DFT results

## monoclinic Bi2MgIrO6 in P21/c
r2SCAN results
elastic constant (C46): 1.5 GPa